Computed values

ordered ZnSn0.5Si0.5As2 (space group I-4), C(As) defect, in the growth that favours it most / r²SCAN with HSE06 band edges / formation energy ΔE_f with the Fermi level at the center of the bandgap: 2.25 eV
α-magnesium pyrovanadate (space group P21/c), Pm(Mg) defect, site 4e at 0.31 0.11 0.18, in the growth that favours it most / r²SCAN with HSE06 band edges (remark: further charges may be stable) / formation energy ΔE_f with the Fermi level at the center of the bandgap: 1.12 eV
perovskite KMgF3 (space group Pm-3m), F vacancy, in the growth that favours it most / r²SCAN with HSE06 band edges / formation energy ΔE_f with the Fermi level at the center of the bandgap: -0.86 eV
Ba2YAlSe5 (space group P-1), Al vacancy, in the growth that favours it most / r²SCAN+rVV10 with HSE06 band edges (remark: further charges may be stable) / formation energy ΔE_f with the Fermi level at the center of the bandgap: 1.48 eV